Simulation summary

1. InGaB2N4 (space group Pm): r2SCAN meta-GGA conduction-band effective mass 0.36 m₀
2. ordered Sn0.5Ge0.5O2(010) surface (space group P2_12_12), thickness t = 10.2 Å: DFT (PBE) theoretical Eg 1.33 eV